Calculations on intermetallic Ti4Ir2Au2Zn (001) in I4/mmm (slab: large) with DFT (r2SCAN) yield a r2SCAN-calculated hydrogen adsorption energy ΔE_H of 0.37 eV, a *OH adsorption energy ΔE from r2SCAN of 0.58 eV and a ΔE(H*) − ΔE(OH*) computed with r2SCAN of -0.20 eV.
Calculations on a (001) slab of manganese copper arsenide (MnCu3As2) in P4mm (slab: large) with DFT (r2SCAN) yield a r2SCAN-calculated hydrogen adsorption energy ΔE_H of 0.40 eV, a *CO adsorption energy ΔE from r2SCAN of -0.61 eV and a ΔE(H*) − ΔE(CO*) computed with r2SCAN of 1.00 eV.
With DFT (r2SCAN), we obtain for AlB2-type TiB2 (10-11) a r2SCAN-calculated hydrogen adsorption energy ΔE_H of -0.98 eV, a r2SCAN-calculated nitrogen adsorption energy ΔE_N of -1.56 eV and a r2SCAN adsorption energy of H relative to that of N of 0.57 eV.
Calculations on a (001) slab of La-123 (Ba2LaCu3O7) with DFT (r2SCAN) yield a r2SCAN-calculated hydrogen adsorption energy ΔE_H of -1.75 eV, a *CH3 adsorption energy ΔE from r2SCAN of -0.30 eV and a ΔE(H*) − ΔE(CH3*) computed with r2SCAN of -1.45 eV.
With DFT (r2SCAN), we obtain for B2 RhAl (110) in Pm-3m (slab: large) a r2SCAN-calculated hydrogen adsorption energy ΔE_H of -0.51 eV.
Calculations on a (110) slab of silver copper iodide (AgCuI2) in I-42d (slab: large) with DFT (r2SCAN) yield a r2SCAN-calculated hydrogen adsorption energy ΔE_H of 0.68 eV, a *CO adsorption energy ΔE from r2SCAN of -0.83 eV and a ΔE(H*) − ΔE(CO*) computed with r2SCAN of 1.50 eV.
Calculations on intermetallic HfZrPd (001) in P4/nmm (slab: large) with DFT (r2SCAN) yield a r2SCAN-calculated hydrogen adsorption energy ΔE_H of -0.28 eV.
With DFT (r2SCAN), we obtain for a (10-11) slab of copper selenide (Cu3Se8) in R-3 (slab: large) a r2SCAN-calculated hydrogen adsorption energy ΔE_H of -0.20 eV, a *OOH adsorption energy ΔE from r2SCAN of 4.28 eV and a ΔE(H*) − ΔE(OOH*) computed with r2SCAN of -4.48 eV.